Computed values

r2SCAN on r2SCAN+rVV10 geometries gives a surface Ti atom (bonded to 3 O, and to N of the adsorbate; 0.9 Å above the adsorbate-free surface's top heavy atom) beside the adsorbed product of the step Hf(NMe2)3* → Hf(NMe2)2* + NMe2* (earlier: Hf(NMe2)4 dissociates at its bond to NMe2) on bare (101) surface of anatase TiO$_2$ (coverage 0.86 per nm²) (remark: the product may have lower forms) a Bader charge on Ti in the ground state of 2.14 e. r2SCAN on r2SCAN+rVV10 geometries predicts that a surface Ti atom (bonded to 9 Ti, and to O of the adsorbate; level with the adsorbate-free surface's top heavy atom; one of 2 alike) beside the adsorbed product of the step H2O → OH* + H* (H2O dissociates at a bond to H) on bare Ti(0001) (coverage 0.84 per nm²) (remark: the product may have lower forms) has a Bader charge on Ti in the ground state of 0.09 e and a QTAIM charge of Ti in the presence of the core hole, including the hole's charge of -0.51 e. r2SCAN predicts that Al on Ga's site next to Ti on Ga's site in β-Ga2O3 (space group C2/m) (charge +1, on the Ga site with 6 O at 1.94 to 2.07 Å, atom: Ti with 6 O at 1.88 to 2.11 Å, part of the defect) has a ground-state Bader charge of Ti of 2.34 e. r2SCAN on r2SCAN+rVV10 geometries predicts that a Ti atom (in I3Ti; bonded to 3 I, and to 4 Si and 3 Co of the surface) of reacted TiI4 (split into I3Ti (on Co and Si) and I (on Co and Si)) on bare CoSi$_2$(111) slab whose topmost trilayer is Si–Co–Si (coverage 0.91 per nm²) (remark: other products may be lower) has a Bader charge on Ti in the ground state of 1.44 e, a QTAIM charge of Ti in the presence of the core hole, including the hole's charge of 1.05 e and a number of electrons gained by the adsorbate on core-hole formation from Bader analysis, which overestimates the charge transfer of 1.28.